Simulation summary

Fe9Ga (P4/mmm) | r2SCAN | density: 7.96 g/cm³ | energy above competing phases: 32 meV/atom | cohesive energy: 4.50 eV/atom | states at Fermi level: 0.57 per eV per atom
KSi2N3 (Cmc21) | HSE06 | computed band gap: 5.1 eV
Ba3AlP3 (Cmce) | r2SCAN | formation energy: -1.2 eV per atom
Zn2TeSe (P-4m2) | HSEsol | formation energy: -0.7 eV per atom
NiSn2(331) slab (Fm-3m), no spin | r2SCAN | work function: 4.4 eV
NiTi2O5 (Cmcm) | r2SCAN | bulk modulus: 187 GPa
CaZr2Ir2(101) slab (I4/mmm) | r2SCAN | work function: 2.8 eV
Li3BiO4 (P2/c) | G0W0 from r2SCAN | computed excess of the least direct gap over the band gap by G0W0, before the exciton: 0.14 eV